Calculated properties

derived from HSE06 and from a hydrogen-like model (on r2SCAN's band mass) gives Li at the Be position in ZnBe3Se4 [#215] a ΔE between dopant acceptor level E_A and nearest band edge of 0.19 eV.